First-principles data

Q: What does DFT (r2SCAN) give for an In atom (neighbours O at 2.13, 2.17, 2.18, 2.25, 2.32 and 2.50 Å; nearest metal Zn at 3.06 Å; 4.35 Å from the defect) at an O vacancy (charge +1; the missing O was bonded to 1 In, 1 Ga and 2 Zn; nearest metals Zn at 1.6 Å, Ga at 1.9 Å, Zn at 2.3 Å, In at 3.0 Å and Ga at 3.2 Å) in amorphous InGaZnO4 (remark: a learned potential made the glass; the structure isn't a minimum in HSE06; this form is never the stable one in HSE06)?
A: The s-orbital spin population in the atom's PAW sphere is 0.002 electrons, the p spin population ρp inside the atom's PAW sphere is 0.000 electrons and the d component of the site-projected spin magnetisation (PAW sphere) is 0.000 electrons.

Q: What does DFT (r2SCAN) give for an In atom (neighbours O at 2.08, 2.11, 2.14, 2.16 and 2.27 Å; nearest metal Ga at 3.04 Å; 2.88 Å from the defect) at interstitial H (charge 0; as H on metal; nearest metals Zn at 1.7 Å, Zn at 2.0 Å, In at 2.9 Å, In at 3.0 Å and In at 3.2 Å) in amorphous In-Ga-Zn oxide (In:Ga:Zn = 3:1:1) (remark: a learned potential made the glass; the structure isn't a minimum in HSE06; this form is never the stable one in HSE06)?
A: The s-orbital spin population in the atom's PAW sphere is -0.002 electrons, the p spin population ρp inside the atom's PAW sphere is -0.002 electrons and the d component of the site-projected spin magnetisation (PAW sphere) is 0.000 electrons.

Q: What does LAK on r2SCAN geometries give for a Ga atom (neighbours O at 1.78, 1.80, 1.84 and 1.88 Å; nearest metal Ga at 3.01 Å; 2.28 Å from the defect) at an O vacancy (charge +1; the missing O was bonded to 3 Ga; nearest metals Ga at 1.5 Å, Ga at 1.8 Å, Ga at 2.3 Å, Ga at 3.2 Å and Ga at 3.3 Å) in Ga2O3 in the amorphous state (remark: a learned potential made the glass; this form is never the stable one in HSE06)?
A: The s-orbital spin population in the atom's PAW sphere is -0.002 electrons, the p spin population ρp inside the atom's PAW sphere is -0.005 electrons and the d component of the site-projected spin magnetisation (PAW sphere) is 0.000 electrons.

Task: estimate the HSE06 on r2SCAN geometries result for a Zn atom (neighbours O at 1.92, 2.04, 2.05 and 2.07 Å; nearest metal Zn at 2.84 Å; 3.98 Å from the defect) at an O vacancy (charge +1; the missing O was bonded to 1 Ga and 2 Zn; nearest metals Zn at 1.7 Å, Zn at 1.8 Å, Ga at 2.5 Å, Zn at 2.7 Å and Zn at 2.8 Å) in amorphous Ga-Zn oxide (Ga:Zn = 1:5) (remark: a learned potential made the glass; this form is never the stable one in HSE06).
Answer: s-orbital spin population in the atom's PAW sphere 0.002 electrons, p spin population ρp inside the atom's PAW sphere 0.000 electrons and d component of the site-projected spin magnetisation (PAW sphere) 0.001 electrons

Q: What does DFT (r2SCAN) give for a Ga atom (neighbours O at 1.90, 1.92 and 1.92 Å; nearest metal Ga at 3.11 Å; 1.74 Å from the defect) with the most spin in its sphere at an O vacancy (charge +1; the missing O was bonded to 3 Ga; nearest metals Ga at 1.7 Å, Ga at 2.7 Å, Ga at 2.7 Å, Ga at 3.2 Å and Ga at 3.3 Å) in amorphous indium-gallium oxide (1:5 In:Ga) (remark: a learned potential made the glass; this form is never the stable one in HSE06)?
A: The s-orbital spin population in the atom's PAW sphere is 0.201 electrons, the p spin population ρp inside the atom's PAW sphere is 0.115 electrons and the d component of the site-projected spin magnetisation (PAW sphere) is 0.001 electrons.

Q: What does HSE06 on r2SCAN geometries give for an O atom (neighbours Ga at 1.89 Å (which has 3 O), Ga at 1.91 Å (4 O), In at 2.18 Å (6 O), Zn at 2.45 Å (5 O); 3.21 Å from the defect) at an O vacancy holding one H (charge 0; as H on metal; the missing O was bonded to 3 Ga; nearest metals Ga at 1.9 Å, Ga at 1.9 Å, Ga at 2.0 Å, Ga at 3.3 Å and Ga at 3.3 Å) in a-In–Ga–Zn–O with cation ratio In:Ga:Zn = 1:3:2 (remark: a learned potential made the glass; it may ionize in a larger cell; this form is never the stable one in HSE06)?
A: The s-orbital spin population in the atom's PAW sphere is 0.010 electrons and the p spin population ρp inside the atom's PAW sphere is 0.051 electrons.

Task: estimate the HSE06 on r2SCAN geometries result for a Ga atom (neighbours O at 1.86, 1.87, 1.88 and 1.89 Å; nearest metal Ga at 3.00 Å; 2.06 Å from the defect) at an O vacancy (charge +1; the missing O was bonded to 3 Ga; nearest metals Ga at 1.7 Å, Ga at 1.9 Å, Ga at 2.1 Å, Ga at 2.8 Å and Zn at 3.1 Å) in amorphous gallium-zinc oxide (5:1 Ga:Zn) (remark: a learned potential made the glass; this form is never the stable one in HSE06).
Answer: s-orbital spin population in the atom's PAW sphere 0.003 electrons, p spin population ρp inside the atom's PAW sphere 0.002 electrons and d component of the site-projected spin magnetisation (PAW sphere) 0.003 electrons

Task: estimate the DFT (r2SCAN) result for an O atom (neighbours Ga at 1.94 Å (which has 5 O), Ga at 1.97 Å (4 O), Ga at 2.13 Å (5 O), Zn at 2.28 Å (4 O); 1.9 Å from the defect) at an O vacancy (charge +1; the missing O was bonded to 1 Ga and 3 Zn; nearest metals Zn at 1.9 Å, Zn at 2.0 Å, Zn at 2.1 Å, Ga at 2.1 Å and Ga at 3.2 Å) in amorphous gallium-zinc oxide (1:1 Ga:Zn) (remark: a learned potential made the glass; this form is never the stable one in HSE06).
Answer: s-orbital spin population in the atom's PAW sphere 0.009 electrons and p spin population ρp inside the atom's PAW sphere 0.050 electrons

Task: estimate the DFT (r2SCAN) result for an O atom (neighbours Ga at 1.83 Å (which has 4 O), Zn at 1.92 Å (3 O), Zn at 1.97 Å (3 O); 3.11 Å from the defect) at an O vacancy (charge +1; the missing O was bonded to 3 In and 1 Zn; nearest metals Zn at 1.9 Å, In at 2.0 Å, In at 2.4 Å, In at 2.7 Å and Zn at 3.5 Å) in amorphous In-Ga-Zn oxide (In:Ga:Zn = 2:1:1) (remark: a learned potential made the glass; this form is never the stable one in HSE06).
Answer: s-orbital spin population in the atom's PAW sphere 0.004 electrons and p spin population ρp inside the atom's PAW sphere 0.048 electrons

Q: What does DFT (r2SCAN) give for an O atom (neighbours Zn at 1.95 Å (which has 4 O), In at 2.18 Å (4 O), In at 2.19 Å (6 O), In at 2.23 Å (5 O); 2.85 Å from the defect) at an O vacancy (charge +1; the missing O was bonded to 2 In and 2 Zn; nearest metals Zn at 1.9 Å, In at 2.0 Å, In at 2.5 Å, Zn at 3.0 Å and Ga at 3.4 Å) in amorphous In-Ga-Zn oxide (In:Ga:Zn = 1:1:2) (remark: a learned potential made the glass; this form is never the stable one in HSE06)?
A: The s-orbital spin population in the atom's PAW sphere is 0.006 electrons and the p spin population ρp inside the atom's PAW sphere is 0.049 electrons.

Q: What does LAK on r2SCAN geometries give for an O atom (neighbours Ga at 1.85 Å (which has 4 O), Ga at 1.86 Å (3 O), In at 2.16 Å (5 O); 2.89 Å from the defect) at an O vacancy (charge +1; the missing O was bonded to 3 Ga; nearest metals Ga at 2.0 Å, Ga at 2.0 Å, Ga at 2.4 Å, In at 3.4 Å and Ga at 3.7 Å) in amorphous In-Ga oxide (In:Ga = 1:1) (remark: a learned potential made the glass; it may ionize in a larger cell; this form is never the stable one in HSE06)?
A: The s-orbital spin population in the atom's PAW sphere is 0.010 electrons and the p spin population ρp inside the atom's PAW sphere is 0.044 electrons.

Task: estimate the DFT (r2SCAN) result for a Zn atom (neighbours O at 1.87, 1.96 and 1.98 Å; nearest metal Zn at 2.86 Å; 1.7 Å from the defect) with the most spin in its sphere at an O vacancy (charge +1; the missing O was bonded to 1 Ga and 3 Zn; nearest metals Zn at 1.7 Å, Zn at 1.9 Å, Zn at 2.2 Å, Zn at 2.9 Å and Ga at 2.9 Å) in a-In–Ga–Zn–O with cation ratio In:Ga:Zn = 1:3:6 (remark: a learned potential made the glass; this form is never the stable one in HSE06).
Answer: s-orbital spin population in the atom's PAW sphere 0.037 electrons, p spin population ρp inside the atom's PAW sphere 0.042 electrons and d component of the site-projected spin magnetisation (PAW sphere) 0.008 electrons